{"compound": "gas-phase dissociative ionization e⁻ + Ir(CO)(PMe3) → Ir(CO)⁺ + PMe3 + 2 e⁻", "method": "r2SCAN-D4//ωB97X-D3(BJ)", "remark": "not checked against measurements", "thermodynamic energy threshold E_thr at 0 K [eV]": 11.14}
{"compound": "the gas-phase reaction InMe2Cl → InMe2 + Cl", "method": "r2SCAN-D4//PBE0-D3(BJ)", "remark": "not checked against measurements", "BDE_298 [kJ/mol]": 418.9}
{"compound": "amorphous InGaZnO4 of low density (5.53 g/cm³)", "system": "O atom (of a hydroxyl; neighbours Ga at 1.94 Å (which has 4 O), Zn at 1.98 Å (4 O); H at 1.000 Å; 1.0 Å from the defect) at interstitial H (charge -1; as a hydroxyl; nearest metals Ga at 2.3 Å, Zn at 2.4 Å, Zn at 2.7 Å, Ga at 2.8 Å and In at 2.9 Å)", "method": "HSE06 on r2SCAN geometries", "remark": "such values missed their lab check; a learned potential made the glass; metals trap two of the electrons, and in HSE06 such forms are almost never as stable as charge +1", "¹⁷O QCC (C_Q) [MHz]": 6.60, "ηQ": 0.19}
{"compound": "PF3(ads) on IrAl(110), mixed Al–Ir termination", "system": "1.02 nm² cell", "method": "r2SCAN+rVV10//rev-vdW-DF2", "remark": "not checked against measurements", "integral adsorption energy per adsorbate at 1.0 nm⁻² (negative if bound) [eV]": -2.46, "integral adsorption energy per adsorbate at 2.0 nm⁻² (negative if bound) [eV]": -2.50, "integral adsorption energy per adsorbate at 2.9 nm⁻² (negative if bound) [eV]": -2.44, "integral adsorption energy per adsorbate at 3.9 nm⁻² (negative if bound) [eV]": -2.42, "integral adsorption energy per adsorbate at 4.9 nm⁻² (negative if bound) [eV]": -2.23, "integral adsorption energy per adsorbate at 5.9 nm⁻² (negative if bound) [eV]": -2.00}